Computed values

hybrid DFT (HSE06) gives Cl on C's site next to P on Si's site in 4H-SiC (P63mc) (4H polytype, charge -1, spin 1/2, on the hexagonal site of C and the quasi-cubic site of Si, about C1 symmetry, nucleus: P with 3 C at 1.80 to 1.81 Å and 3 Si at 2.47 to 2.48 Å, part of the defect, 4.19 Å from the atom with the most spin) a spin-up minus spin-down electron count in the atom's Voronoi cell of 0.004 electrons, a l = 1 component of the spin population in the atom's PAW sphere of 0.002 electrons and an atomic d spin population ρd (PAW sphere) of 0.001 electrons.

rev-vdW-DF2 gives the band of the symmetric Mo-C stretch of C bonded to two C and two Mo (mixed with the symmetric Mo-C stretch of CH bonded to two C and two Mo; skeletal bend at CH bonded to two C and two Mo; one mode per cell) at the reacting site after the step C5H5* → C5H4* + H* (earlier: Cp is adsorbed alone) on adsorbate-free Mo(110) (slab model with a cell area of 1.1 nm²) (remark: not checked against measurements; the product may have lower forms) an absolute IR intensity A per cell (E-field perpendicular to the surface) of 0.4 km/mol.

DFT (PBEsol) predicts that an isolated Mo adatom at the B-type step (triangular microfacet) on Ir(111) (remark: the same calculation in r2SCAN+rVV10 missed its lab check on barriers; the adatom is metastable, as it's lower once it enters or rearranges the surface) has an energy barrier for an adatom at the upper step edge to hop down to the lower terrace of 0.663 eV and an Ehrlich–Schwoebel barrier for hopping (step-descent saddle energy minus terrace saddle energy) of 0.219 eV.

TASK on r²SCAN+rVV10 geometries predicts that 2H-stacked MoSe2 (P63/mmc) in which tellurium substitutes for 2.08% of the selenium atoms (impurity density 6.7×10²⁰ cm⁻³) (layered bulk, neutral dopants in a periodic supercell, undoped r2SCAN+rVV10 lattice parameters, without SOC) (remark: the same calculation in HSE06 missed its lab check) has a computed shift in bandgap energy from the undoped to the doped crystal (host-like band edges) of -0.020 eV.